{"compound": "PdPt2SbTe", "space_group": "P21/m", "method": "PBEsol", "ΔH_f [eV per atom]": -0.3}
{"compound": "Pd6PTe2", "space_group": "I4mm, #107", "method": "PET-MAD-S 1.6 (machine-learned potential)", "ΔH_f [eV per atom]": -0.3}
{"compound": "Ba4TeSI2", "space_group": "P-1, #2", "method": "HSE06", "remark": "doubtful: it includes the strain energy of another functional's geometry", "ΔH_f [eV per atom]": -1.8}
{"compound": "BaLuP2O8", "space_group": "P-3m1", "method": "r²SCAN", "ΔH_f [eV per atom]": -2.9}
{"compound": "ordered Ag2Si0.25Ge0.75S3", "space_group": "P1, #1", "method": "SevenNet-l3i5+D3(BJ) (machine-learned potential)", "ΔH_f [eV per atom]": -0.3}
{"compound": "RhSrO6Br", "space_group": "P312, #149", "method": "SevenNet-0+D3(BJ) (machine-learned potential)", "ΔH_f [eV per atom]": -0.9}
{"compound": "ordered YHf0.5Zr0.5Zn6", "space_group": "P-6m2, #187", "method": "OFR2", "remark": "doubtful: it includes the strain energy of another functional's geometry", "ΔH_f [eV per atom]": -0.3}
{"compound": "Zr3W2C5", "space_group": "R-3m, #166", "method": "TM", "remark": "doubtful: it includes the strain energy of another functional's geometry", "ΔH_f [eV per atom]": -0.5}